Computed values

Formula & Space group & Functional & Fraction of incident solar radiation absorbed by a flat surface [%] & Plasmonic FOM (−Re ε/Im ε) at 800 nm & Reflectance at 800 nm [%] & Luminous transmittance in daylight (10 nm film) [%] \\
\hline
TiAl3-type Pd3In & I4/mmm & r2SCAN & 36 & 0.23 & 63 & 25 \\